{"compound": "Al3Ta", "space_group": "I4/mmm, No. 139", "system": "complex of one Ta atom on an Al site and one Al vacancy, D022 structure", "method": "r2SCAN + transition-state theory with r2SCAN vibrations", "remark": "this method missed its lab check on diffusion in compounds", "log₁₀(D_d / cm² s⁻¹) of the defect itself at 300 °C, perpendicular to the c axis": -15.9}